DFT results

Cu₃FeZr₄ in #123, (110)-oriented surface, film thickness 9.0 Å
functional: EAM (force field)
surface formation energy: 2.1 J m⁻²